Computed values

Within r2SCAN ΔSCF on r2SCAN+rVV10 geometries, a surface Rh atom (bonded to 9 Rh, and to Al of the adsorbate; level with the adsorbate-free surface's top heavy atom) beside intact adsorbed AlMe2(OiPr) on clean (111) surface of rhodium (coverage 1.01 × 10¹⁴ cm⁻²) (remark: its lab check passed, but had no case like this; partly dissociated, with a bond stretched by over 18%; at best metastable, as a reacted form is lower) is found to have a core-level Rh 3d5/2 binding energy (from the Fermi level, calibrated to one measured line) of 306.81 eV, a core-level Rh 3d5/2 binding-energy shift (relative to the substrate's own line) of -0.41 eV, an initial-state part of the Rh 3d5/2 shift (relative to the substrate's own line) of -0.56 eV and a final-state (screening) part of the Rh 3d5/2 shift (relative to the substrate's own line) of 0.15 eV.
A P atom (in HP; bonded to H, and to 2 Ru of the surface) of reacted PH3 (split into HP (on Ru) and 2 × H (on Ru)) on bare RuAl(110) surface (coverage 1.00 × 10¹⁴ cm⁻²) was studied in RPBE ΔSCF on r2SCAN+rVV10 geometries (remark: not checked against measurements; other products may be lower), where its core-level P 2p3/2 binding-energy shift (relative to P bonded to 3 H in gaseous PH3, after adding the adsorbate-free surface's work function) equals -3.36 eV.
Within r2SCAN+rVV10, the reaction O-TaCl4* + ZnEt2 → O-TaEtCl3* + ZnEtCl (ligand swap with a co-reactant; following O-H* + TaCl5 → O-TaCl4* + HCl; the grafted Ta is bonded to one O and one OH of the surface) on α-cristobalite SiO$_2$(101) with 4.9 Q3 silanols (single Si-OH) per nm² (slab model with a 1.63 nm² lateral cell) (remark: not checked against measurements) is found to have an adsorption energy before reaction (negative if bound) of -0.71 eV, a reaction energy (from the separated reactants to the separated products) of -0.14 eV, a reaction energy (from the separated reactants to the separated products, at the best site found) of -0.33 eV, a reaction energy (from the separated reactants to the adsorbed products, before desorption) of -1.04 eV and a desorption energy of the gaseous product of 0.90 eV.
Within ωB97M-V/SMD//B3LYP-D4 with no outer waters, the aqueous conversion of [Ga(CH3N5)(OH)2(H2O)3]⁺ (octahedral, singlet, ligand bound by 1 ring N, protonated at ring N) to [Ga(CH3N5)(OH)2(H2O)2]⁺ (trigonal bipyramidal, singlet, ligand bound by 1 ring N, protonated at ring N) (balanced by liquid water; ligand, in any protonation state: 5-aminotetrazolate) (remark: not checked against measurements) is found to have a standard Gibbs energy change at 25 °C of -11.2 kJ/mol.
Within r2SCAN+rVV10 with PBEsol's Born charges and ε∞, rutile TiO2 with 2 Y for Ti and 1 O vacancy in 16 formula units (lowest arrangement found, stress-free, space group P1, the ideal rutile cell's axes a ≤ b, single domain at 0 K and fixed strain) (remark: this method missed its lab check; the rutile cell is partly reconstructed; the rutile cell can't hold a distortion that may lower it; the cell is polar, so this may be a frozen ferroelectric's response; undoped rutile TiO2 comes out much too soft) is found to have a lowest principal static permittivity of 35.4, a middle principal static permittivity of 81.0 and a highest principal static permittivity of 138.
The reaction Mo(CO)6 → Mo(CO)5* + CO at a full inhibitor layer of acetylacetone (enol) (bound by Hacac + OH* → C5H7O2* + H2O; 3.6 per nm²) on a-Al$_2$O$_3$ with an OH site density of 7.2 sites/nm² (1.11 nm² of surface per supercell) was studied in r2SCAN+rVV10 (remark: not checked against measurements; a surface atom is drawn up, over an unknown barrier; one patch of a glass that a learned potential made; the slab has a lower form), where its reaction energy (from the separated reactants to the adsorbed products) equals 1.31 eV and its reaction energy (from the separated reactants to the separated products) equals 1.33 eV.
The etch step (*Si)Si(OH)3 + H2O(g) → *SiH + Si(OH)4(g) (H2O breaking the last Si-Si back bond; once the site has reacted with 2 H2O) on Si$_{0.5}$Ge$_{0.5}$(100)(2×1) with two H per dimer (one on each atom) (Si site with initial bond lengths Si–O 1.63, 1.64, 1.65 Å and Si–Si 2.36 Å, 2.36 Å bond cleaved, 1.22 nm² cell) was studied in HSE06-D3(BJ)//r2SCAN+rVV10 with a CCSD(T) cluster correction (remark: r2SCAN+rVV10 missed its lab check on barriers; may include the relief of strain in an etched pit; one random arrangement of the alloy), where its reverse barrier (from the adsorbed products) equals 2.77 eV.
Within LAK ΔSCF on r2SCAN geometries, a Ga atom (with a share of the trapped electrons; neighbours O at 1.88, 1.93 and 1.97 Å; nearest metal Ga at 3.12 Å; 1.76 Å from the defect) at an O vacancy (charge 0; the missing O was bonded to 1 In and 3 Ga; nearest metals Ga at 1.8 Å, Ga at 2.3 Å, Ga at 2.3 Å, In at 2.4 Å and Ga at 3.6 Å) in non-crystalline InGaZnO$_4$ (remark: not checked against measurements; a learned potential made the glass; it may ionize in a larger cell) is found to have a core-level Ga 2p binding-energy shift (relative to its element's mean in the defect-free film) of -1.23 eV.
the reaction Ru(Me-amd)* + H* → Ru* + HMe-amd* on Ru/Si-terminated CsCl-type RuSi(110) (HMe-amd: N,N'-dimethylacetamidine, Me-amd: N,N'-dimethylacetamidinate) was studied in rev-vdW-DF2 (remark: this method missed its lab check; only an estimate, as no saddle converged), where its activation barrier from the separately adsorbed reactants equals 1.15 eV.
Within rev-vdW-DF2 on r2SCAN+rVV10 geometries, the reaction Si-CH3 + HCl → Si-Cl + CH4 of one molecule with one Si-CH3 bond in organosilicate glass (SiCOH) with one methyl group to each Si (modelled as Si22C22O33H66) (at one 1.85 Å bond picked for a low transition state, with the attacked Si bonded to 2 O and 2 C, and the leaving C to 3 H and 1 Si at angles of 111°, 111° and 113° to the bond) (remark: not checked against measurements; the glass is a bond-switching model) is found to have an energy of the molecule beside the bond before it reacts (relative to the free gas and the empty glass) of -0.33 eV.
Within rev-vdW-DF2, Ru(10-15) with adsorbed CNCO (remark: this method missed its lab check) is found to have a formation energy (against CH4(g), NH3(g), H2O(g) and H2(g)) of 2.94 eV.
The reaction RuO4 → RuO3* + O* at a full inhibitor layer of butylamine (bound by BuNH2 → C4H10N* + ½ H2; 6.1 per nm²) on bare copper(111) (1.48 nm² periodic slab, gas held at 10 Pa) was studied in transition-state theory on rev-vdW-DF2//r2SCAN+rVV10 (remark: not checked against measurements; from a constrained structure, not a true saddle; the adsorbed precursor is ionized, so this holds only at about one per cell; the rate leaves out the wait in a deeper state, so may be far too fast; the top may be a constrained point on the way into the layer; with estimated vibrations), where its log10 of the net rate per site in s⁻¹, ignoring competing reactions (150 °C) equals -13.3, its log10 of the net rate per site in s⁻¹, ignoring competing reactions (250 °C) equals -10.6 and its log10 of the net rate per site in s⁻¹, ignoring competing reactions (350 °C) equals -8.8.
Within r2SCAN+rVV10, wurtzite AlN co-doped with Mg (16.7% of cation sites) and Zr (16.7% of cation sites) (fully relaxed, single Al$_{32}$Mg$_8$Zr$_8$N$_{48}$ SQS) is found to have a mean Born effective charge of N (perpendicular to c) of -2.69 e and a mean Born effective charge of N (along c) of -2.87 e.
Within DFT-HSE06, interstitial H near the Si$_{0.75}$Ge$_{0.25}$/Si(001) heterointerface, Si$_{0.75}$Ge$_{0.25}$ coherent with the Si substrate (in Si$_{0.75}$Ge$_{0.25}$, 8.3 Å from interface 1, bonds to 2 Si in charge state +1, to 1 Si in charge state -1) (remark: one site in one model) is found to have a net spin moment (charge state +1) of 0.00 μB, a length of the H atom's shortest bond, to Si (charge state +1) of 1.591 Å and an intrinsic atomic orbital (IAO) charge of the H atom (charge state +1) of -0.13 e.
The reaction C5H7N2* + H2 → IMe + H* at a full inhibitor layer of 1,3-dimethylimidazol-2-ylidene (bound by IMe → C5H7N2* + ½ H2; 2.6 per nm²) on bare Mo(110) (1.54 nm² cell, gas at 10 Pa) was studied in transition-state theory on r2SCAN+rVV10 (remark: this method missed its lab check on layers' densities and losses), where its Arrhenius activation energy of desorption of the gaseous product (250 °C) equals 2.97 eV, its log10 of the prefactor of desorption of the gaseous product in s⁻¹ (250 °C) equals 19.6 and its log10 of the rate constant of desorption of the gaseous product in s⁻¹ (250 °C) equals -9.0.
HfCl4 adsorbed on bare NiSi(010), in the setting Pnma, whose b is the shortest axis (coverage 0.89 per nm², intact) was studied in RPA@PBEsol//r2SCAN+rVV10 (remark: not checked against measurements; the thin slab distorts; the surface is metastable, as it has a lower form), where its adsorption energy (negative if bound) equals -1.69 eV.
Within r2SCAN+rVV10, an unsupported (0001) nanosheet of 2 cation layers taken from the wurtzite polymorph of GaN (P6_3mc) (2×2 cell, with 1 × (N³⁻ added on the positive face and N³⁻ taken off on the negative face) per 35 Å² cell, faces named by its polarization as cut) (remark: not checked against measurements; the film left that phase as it relaxed, and what it became depends on the search; the phase may yet survive in DFT) is found to have a mean bond length of N bound to 3 cations (at the polarization's positive face) of 1.93 Å, a mean Bader charge of N bound to 3 cations (at the polarization's positive face) of -1.32 e, a mean bond length of N bound to 4 cations (at the polarization's positive face) of 1.98 Å and a mean Bader charge of N bound to 4 cations (at the polarization's positive face) of -1.50 e.
dissociative electron attachment to gas-phase SiF$_2$(NiPr$_2$) yielding SiF(NiPr$_2$)⁻ + F was studied in PBE0-D3(BJ)//ωB97X-D3(BJ) (remark: not checked against measurements), where its thermochemical threshold energy at 0 K equals 4.61 eV.
a two-dimensional GeS monolayer with the SnS-type lattice (under +4% uniaxial strain along the zigzag direction, armchair lattice constant fixed, relaxed from a polar initial structure) was studied in DFT (LDA) (remark: not checked against measurements), where its 2D stress along the armchair axis (positive if tensile) equals 1.02 N/m and its 2D stress along the zigzag axis (positive if tensile) equals 2.13 N/m.
Within RPBE on rescaled r2SCAN geometries, an isolated 1.11 nm thick (111) slab of Ir (space group Fm-3m, cubic) (5 atomic layers thick, top surface covered by an ordered chlorine overlayer at 7.8 atoms nm⁻², T = 300 K, current ∥ [10-1]) (remark: not checked against measurements; the adsorbed atoms are so close that they probably repel and overlap) is found to have a ballistic conductance per width (Fermi level shifted by -0.2 eV) of 20.9 G₀/nm, a ballistic conductance per width (Fermi level shifted by -0.1 eV) of 21.3 G₀/nm, a ballistic conductance per width (Fermi level shifted by +0.1 eV) of 20.2 G₀/nm and a ballistic conductance per width (Fermi level shifted by +0.2 eV) of 20.6 G₀/nm.
Within optB88-vdW//rev-vdW-DF2, the elementary step cyclo[CH$_2$CH$_2$CH$_2$CHCH]_ads → cyclo[CH$_2$CH$_2$CHCHCH]_ads + H_ads at the Si-terminated TaSi$_2$(10-12) surface (remark: the same calculation in rev-vdW-DF2 missed its lab check) is found to have an activation barrier from the adsorbed reactant of 0.75 eV and an energy of the transition state relative to the gas-phase reactant of -0.27 eV.
a wurtzite-phase Al$_{0.67}$Sc$_{0.33}$N (0001) layer between two grounded Al-terminated RuAl (001) contacts (film thickness: 8 cation planes, alloy order: zigzag minority-cation chains, electrodes: CsCl-type RuAl strained to the film, interfaces: abrupt, single domain) was studied in TASK on r2SCAN+rVV10 geometries (remark: the same calculation in HSE06 missed its lab check; the electrode is strained by up to 5.5%), where its electron barrier (interface that the polarization points away from) equals 1.07 eV, its electron barrier (interface that the polarization points toward) equals 1.12 eV, its hole barrier (interface that the polarization points away from) equals 2.88 eV and its hole barrier (interface that the polarization points toward) equals 2.83 eV.
Within DFT-PBEsol, the Nb adatom on NbSi$_2$(10-11) (C40 structure, Si-terminated) (surface atoms displaced to the lowest-energy structure found in the as-cut cell) (remark: not checked against measurements; its lowest form is Nb on Si's site plus Si adatom; this form of the face wouldn't be stable in equilibrium) is found to have an effective formation energy (against the bulk, stoichiometric crystal at 300 °C) of 1.05 eV.
the Si–N bond-breaking reaction between NH$_2$O⁻ and a cluster mimicking silicon nitride (Si(OH)$_3$-NH$_2$) under aqueous conditions (extra explicit waters: 3, etchant: 1 M, mechanism: associative) was studied in PBE0-D3(BJ)/SMD//B3LYP-D4 (remark: this method missed its lab check), where its Gibbs energy of the reactant complex relative to the separated reactants (25 °C) equals -23.0 kJ/mol, its Gibbs energy of the first transition state relative to the separated reactants (Si-O forms, 25 °C) equals 18.9 kJ/mol, its Gibbs energy of the first intermediate relative to the separated reactants (adduct, 25 °C) equals 11.6 kJ/mol, its Gibbs energy of the second transition state relative to the separated reactants (H transfer, 25 °C) equals 20.4 kJ/mol, its Gibbs energy of the second intermediate relative to the separated reactants (adduct, 25 °C) equals 4.3 kJ/mol and its Gibbs energy of the third transition state relative to the separated reactants (H transfer, 25 °C) equals 4.8 kJ/mol.